Calculated properties

a-InGaZnO4 (cooling rate 270 K/ps), O atom (bonded to 3 In and 1 Zn; 3.22 Å from the defect) at an O vacancy (charge 0; the missing O was bonded to 1 In, 1 Ga and 2 Zn; nearest metals Ga at 1.5 Å, Zn at 1.8 Å, In at 2.3 Å, Zn at 2.6 Å and Ga at 3.4 Å) by LAK on r2SCAN geometries (remark: such values missed their lab check; a learned potential made the glass; the structure isn't a minimum in HSE06; includes a lasting rearrangement of the glass) → C_Q(¹⁷O) 2.85 MHz